{"formula": "PbGe₃Se₂Te₂", "sg": "#8", "xc": "r2SCAN", "remark": "doubtful", "electron band mass [m_0]": 0.23}
{"formula": "K2TaBiO6", "sg": "Fm-3m", "xc": "TM", "remark": "doubtful", "harmonic average of the effective mass of holes over crystal directions [m_0]": 1.435}
{"formula": "SnCl3", "sg": "C2/m", "case": "at 8 GPa", "xc": "HSE06+D3", "remark": "doubtful: the cells may differ in a second way, such as a distortion that only some of them made, so their differences needn't come from the stated change", "min. optical phonon freq. at Γ (imag. as negative) [cm^-1]": 23.27}
{"formula": "Pt₃Rh", "sg": "#221", "case": "keeping the Mn₃Rh lattice", "xc": "HSE06", "min. optical phonon freq. at Γ (imag. as negative) [cm^-1]": 235.1}